* gaseous W(CO)4(NCMe), name: (acetonitrile)tetracarbonyltungsten: ωB97X-D3(BJ) minimum Hirshfeld charge on a single CO ligand -0.07 e, most positive Hirshfeld charge on a single CO ligand 0.07 e, Hirshfeld group charge of the NCMe ligand -0.07 e